First-principles data

| crystal | case | method | remark | result |
|---|---|---|---|---|
| clean InAs (111)B substrate with the (2×2) surface structure | reaction GaCl(g) → GaCl* (adsorption of a growth species), surface cell area 1.92 nm² | rev-vdW-DF2//r2SCAN+rVV10 | not checked against measurements; a bond of the slab itself opens | adsorption energy (negative if bound) -0.61 eV |
| one CO molecule on free-standing monolayer h-BN with a triangular 16-atom hole (ten B and six N) whose 12 rim atoms are replaced by O | two-sided asymmetry of the relaxed defect, with one side defined as upper | rev-vdW-DF2 on r2SCAN+rVV10 geometries | r2SCAN+rVV10 missed its lab check on the few such cases measured | adsorption energy (in its physisorption well on the upper side, negative if bound) -0.120 eV |
| one H2 molecule on free-standing monolayer 1H-MoSe2 with O in place of one Se of the upper face | - | rev-vdW-DF2 on r2SCAN+rVV10 geometries | r2SCAN+rVV10 missed its lab check on the few such cases measured | adsorption energy (in its physisorption well on the upper side, negative if bound) -0.099 eV |
| adsorbed B atom on NiSi2(111) with Si termination | B at its most stable site, 2.0 atoms/nm² | RPBE on rescaled rev-vdW-DF2 geometries | the same calculation in rev-vdW-DF2 missed its lab check on pure metals | adsorption energy (B taken from gaseous BH3 minus 3/2 H2, negative if exothermic) 1.07 eV |
| atomic Si on the stepped Rh(211) surface | Si at its most stable site, 1.4 atoms/nm² | rev-vdW-DF2 | this method missed its lab check on pure metals | adsorption energy (Si taken from solid Si, negative if exothermic) -2.23 eV |
| one Kr atom on free-standing monolayer 1H-MoS2 with a hole of one ring (three Mo and three S columns) | - | HSE06-D3(BJ) on r2SCAN+rVV10 geometries | r2SCAN+rVV10 missed its lab check on the few such cases measured; the empty sheet may be in a higher spin state; an electronic state is unsure | adsorption energy (in its physisorption well, negative if bound) -0.410 eV |
| adsorbed S atom on NiAl(100) with Al termination | S at its most stable site, 1.5 atoms/nm² | rev-vdW-DF2 | this method missed its lab check on pure metals; the clean slab may be magnetic | adsorption energy (S taken from gaseous H2S minus H2, negative if exothermic) -2.29 eV |
| atomic phosphorus on Pd(111) | P at its most stable site, 1.7 atoms/nm² | rev-vdW-DF2 | this method missed its lab check on pure metals | adsorption energy (P taken from gaseous PH3 minus 3/2 H2, negative if exothermic) -2.03 eV |
| atomic P on the Si/Ti-terminated C54-TiSi2(131) surface | axis order a < b < c, 1.4 P·nm⁻², most stable site | BEEF-vdW on rescaled rev-vdW-DF2 geometries | the same calculation in rev-vdW-DF2 missed its lab check on pure metals | adsorption energy (P taken from gaseous PH3 minus 3/2 H2, negative if exothermic) -1.70 eV |
| one He atom on free-standing monolayer 1H-WS2 with a vacancy of one W and three of its S neighbours (cut from the upper face) | - | RPBE-D3(0) on r2SCAN+rVV10 geometries | r2SCAN+rVV10 missed its lab check on the few such cases measured; the defect has reconstructed, with an atom moved to another site | adsorption energy (in its physisorption well on the upper side, negative if bound) -0.035 eV; adsorption energy (in its physisorption well on the way out below, negative if bound) -0.041 eV |
| single O2 molecule on free-standing graphene with a 6-atom ring vacancy | - | RPBE-D3(0) on r2SCAN+rVV10 geometries | r2SCAN+rVV10 missed its lab check on the few such cases measured; the molecule can also react with the sheet | adsorption energy (in its physisorption well, negative if bound) -0.121 eV |
| atomic F on the Si/Ti-terminated TiSi(210) surface | axes b < c < a, 1.0 F atoms/nm², most stable site | BEEF-vdW on rescaled rev-vdW-DF2 geometries | the same calculation in rev-vdW-DF2 missed its lab check on pure metals | adsorption energy (F taken from gaseous HF minus ½ H2, negative if exothermic) -1.47 eV |
| adatom of carbon on the NiSi(010) surface terminated by a mixed nickel–silicon layer | cell axes with b < a < c, 1.7 C/nm², most stable site | r2SCAN+rVV10 on rescaled rev-vdW-DF2 geometries | the same calculation in rev-vdW-DF2 missed its lab check on pure metals | adsorption energy (C taken from gaseous CH4 minus 2 H2, negative if exothermic) 1.83 eV |
| atomic carbon on Ti(0001) | C at its most stable site, 1.9 atoms/nm² | rev-vdW-DF2 | this method missed its lab check on pure metals; magnetic, but relaxed without spin | adsorption energy (C taken from gaseous CH4 minus 2 H2, negative if exothermic) 0.39 eV |
| clean GaP(110) | reaction InCH3(g) → InCH3* (adsorption of a growth species), 1.25 nm² cell | HSE06-D3(BJ)//r2SCAN+rVV10 | not checked against measurements | adsorption energy (negative if bound) -2.15 eV |
| clean AlN(000-1)-2×2 with Al adatoms | reaction GaH(g) → GaH* (adsorption of a growth species), 1.00 nm² cell | RPBE//r2SCAN+rVV10 | not checked against measurements; a bond of the slab itself opens | adsorption energy (negative if bound) -1.66 eV |